## V_O defect in the interface region of a-HfO2 on a-SiO2, interface model 2, 1.0 Å into the amorphous HfO2 from interface 1, total charge 0, reaction: the O vacancy + H2 → 2 H on its cations
r2SCAN+rVV10 results
remark: one path at one site in one model; the H2 is bound to the site; not checked against measurements
transition-state energy relative to the isolated neutral site and gas-phase H2: 0.43 eV
FS energy referenced to the separated reactants, neutral site and gas-phase H2: -0.88 eV